Cd(ClO4)2 [Pa-3], carriers: electrons | HSE06 with spin-orbit coupling where it matters, over all directions | mean electron mass 0.49 m_e
Mn2Co3Ga [P-3m1], (11-20) surface | r²SCAN | work function 4.51 eV
HfB2O5 [Pbcn] | r²SCAN | volume 11.5 Å³/atom
InAlO2 [R-3m], (0001) surface | r²SCAN+rVV10 | surface energy 0.79 J/m2
wolframite-type magnesium molybdate [#13], (110) facet | r²SCAN | surface energy 0.70 J/m2
Tl₂InGaTe₄ [#121] | r²SCAN+rVV10 | density 7.18 g/cm³ | energy above competing phases 3 meV/atom | cohesive energy 2.99 eV/atom
BaSrCdMoO₆ [#148] | r²SCAN+rVV10 | electrons' distance to the next band at their edge 0.10 eV | holes' least distance to the next band, among the states near their edge 0.01 eV | hole mass in the lightest direction 1.26 mₑ | hole mass in the heaviest direction 1.30 mₑ | distance from the holes' edge to the other spin's 0.00 eV | holes' distance to the next band at their edge 0.08 eV
FeSi₁₄H₁₂ [#143] | r²SCAN | volume 14.9 Å³/atom
Se₄S [#154] | r²SCAN | volume 28.9 Å³/atom
TiTa2C3 [Immm], (103) surface | r²SCAN | work function 3.55 eV
HfTi₂N₃ [#139], (001) facet | r²SCAN | surface energy 1.46 J/m2
LaYMgTeSe₃ [#62] | r²SCAN | density 4.60 g/cm³ | energy above competing phases 56 meV/atom | cohesive energy 4.68 eV/atom
LuPuO4 [C2/m] | HSE | calculated least direct gap 1.84 eV
Ge3SiO8 [Cmmm] | r²SCAN | density 5.81 g/cm³ | cohesive energy 5.32 eV/atom
Sr3Ta2O8 [Pc] | HSE | volume 15.4 Å³/atom
CoBe4Si [P-6m2] | r²SCAN | shear modulus 124 GPa | Young's modulus 295 GPa